{"compound": "molybdenum disulfide", "system": "two-dimensional (2D) nanosheet", "method": "GFN1-xTB (tight binding)", "theoretical largest energy gap near the Fermi level [eV]": 1.238, "theoretical E_LUMO − E_HOMO [eV]": 1.238}
{"compound": "zincblende SiGe", "system": "neutral H at an interstitial site, 32-atom simulation cell", "method": "mBJ", "theoretical largest energy gap near the Fermi level [eV]": 1.033, "theoretical E_LUMO − E_HOMO [eV]": 0.000, "experimental value": "Si0.5Ge0.5 (alloy, amorphous): optical gap 1.43 eV (film, hydrogenated a-Si,Ge:H, about 50 at.% Ge, magnetron sputtered, Tauc plot)"}
{"compound": "Sc2InN3", "space_group": "P-3m1", "system": "C substituting for N (next to 6 Sc), 1 in 12", "method": "r²SCAN+rVV10", "theoretical largest energy gap near the Fermi level [eV]": 1.070, "theoretical E_LUMO − E_HOMO [eV]": 0.000}
{"compound": "GeSi2O6", "space_group": "C2, monoclinic", "system": "neutral vacancy on the Ge sublattice, 36-atom simulation cell", "method": "HSE06@PBE", "theoretical largest energy gap near the Fermi level [eV]": 3.687, "theoretical E_LUMO − E_HOMO [eV]": 1.095, "total spin magnetic moment of the cell [μ_B]": 4, "largest local magnetic moment (spin contribution) [μ_B]": 0.537}